DFT results

Zr5Ge3 (space group P6_3/mcm, no. 193), ε = +3% along [0001], all other strain components zero | WC | density of states N(E) averaged over approximately E_F ± 0.4 eV 0.570 states/eV per atom
SnSi7C8 (space group P3m1, no. 156), sheared by +6.75% between the [11-20] and [0001] axes | PBE | electron band mass 0.45 m₀
NaLiSc2Te4 (space group P4/mmm, no. 123) | PET-OMAD-S (machine-learned potential) | G_VRH 28.26 GPa | aggregate Young's modulus Y (VRH) 71.33 GPa | elastic stiffness coefficient c11 103.5 GPa | elastic stiffness coefficient c12 15.45 GPa | elastic stiffness coefficient c13 19.31 GPa | elastic stiffness coefficient c33 139.0 GPa
La4InSnSi4 (space group P4/m, no. 83), at the lattice parameters of La4InSnGe4 | SevenNet-0 (machine-learned potential) | G_VRH 19.18 GPa | aggregate Young's modulus Y (VRH) 51.26 GPa | elastic stiffness coefficient c11 61.71 GPa | elastic stiffness coefficient c12 41.41 GPa | elastic stiffness coefficient c13 45.55 GPa | elastic stiffness coefficient c33 92.81 GPa
CdF2 (cadmium fluoride), two-dimensional structure | PET-OMAD-S (machine-learned potential) | average in-plane Young's modulus Y_2D 39.13 N/m
InAlPSb (space group R3m) | HSE06 | theoretical VBM–CBM gap 0.7 eV
Pb2Hf2N3F3 (space group Pmmm, no. 47), at p = 4 GPa | PET-OMat-S (machine-learned potential) | V/N 15 Å3/atom
zinc blende silicon carbide, at p = 2 GPa | PBE | ε(0) 10 [measured: SiC (3C, F-43m) at ambient pressure: static permittivity = 9.7 (298 K)]
InGa2As3 (space group I-4m2, no. 119), (001) biaxial strain, ε = -1.2% | PBE | theoretical VBM–CBM gap 0.0 eV
10H-zinc sulfide, (10-10) biaxial strain, ε = +0.8% | PET-MAD-S 1.6 (machine-learned potential) | strain energy 1.116 meV atom⁻¹ | average in-plane normal stress (+ tensile, − compressive) 1.106 GPa
TaNb3O8 (space group Pmmm), +1.5% biaxial strain in the (001) plane, other dimensions held | r2SCAN | density of states N(E) averaged over approximately E_F ± 0.4 eV 0.459 states/eV per atom | strain energy 9.881 meV atom⁻¹ | average in-plane normal stress (+ tensile, − compressive) 8.841 GPa
Mg2Hg3Te5 (space group Imm2), +2.25% shear strain between [100] and [010] | PBE0@PBE | theoretical VBM–CBM gap 1.7 eV
Ga2Al2AsSb3 (space group Pm, no. 6) | PBE+D3 (remark: doubtful: it includes the strain energy of another functional's geometry) | E_form -0.2 eV per atom
ScInAlN3 (space group P3m1, no. 156), (0001) biaxial strain, ε = -0.5% | PBEsol | softest optical mode frequency at q = 0 (negative if unstable) 132.8 cm^-1 | mean clamped-ion dielectric constant 8.194 | direction-averaged n(0) 2.863 | signed birefringence (n_ε − n_ω) 0.004
TaCu (space group P4/mmm) | PBE | V/N 15 Å3/atom
RuCu (space group Cmmm, no. 65) | LDA | V/N 13 Å3/atom
Au3Ag2In2Sn3 (space group Pm, no. 6), at p = 3 GPa | PBEsol | V/N 21 Å3/atom
Zn2SnSiO6 (space group R3, no. 146), (0001) biaxial strain, ε = +1% | rigid-ion Morse (force field) | V/N 10 Å3/atom
AgH (silver hydride) (space group P6_3mc, no. 186) | PBEsol | elastic stiffness coefficient c33 132.3 GPa | elastic stiffness coefficient c44 23.37 GPa | Hill-averaged Poisson ratio 0.384 | isotropic aggregate V_P 3.905 km s⁻¹ | speed of sound (shear waves, polycrystal) 1.697 km s⁻¹ | elastic-constant Debye temperature T_D 257.8 K
W3Al (space group Pm-3n, no. 223), at the lattice parameters of V3Al | PET-OMAD-S (machine-learned potential) | isotropic aggregate V_P 6.232 km s⁻¹ | speed of sound (shear waves, polycrystal) 3.341 km s⁻¹ | elastic-constant Debye temperature T_D 467.5 K
3R-MoSe2 (space group R3m), +1% biaxial strain in the (0001) plane | PBE+D3(BJ) | strain energy 2.485 meV atom⁻¹ | average in-plane normal stress (+ tensile, − compressive) 2.107 GPa
KRbH2 (space group P4/mmm) | PBE (remark: doubtful) | electron band mass 0.43 m₀
Hf2ZrCN2 (space group P-3m1, no. 164) | PBEsol | unit cell dimension a 3.220 Å | unit-cell parameter c 7.884 Å | calculated density 11.46 g/cc | mean nearest-neighbour distance 2.274 Å | distance from nitrogen to the closest atom in its first coordination shell 2.277 Å | first-shell N bond distance (max.) 2.283 Å
NaNbO2S (space group P4/mmm, no. 123) | PBEsol | theoretical minimum direct energy gap 0.925 eV